Simulation summary

Task: estimate the hybrid DFT (HSE06) result for K₂AuI₃Br₂ (P1̄).
Answer: mixing energy relative to K₂AuI₅ and K₂AuBr₅ in the C2/m structure 3.056 meV atom⁻¹